Computed values

Mg4ZnS3Se2 (R3m) was studied in DFT-PBEsol, where its bulk modulus equals 56 GPa.
Cs2Mg2PAs (P4mm) was studied in DFT-PBEsol, where its effective mass of electrons equals 0.40 m0.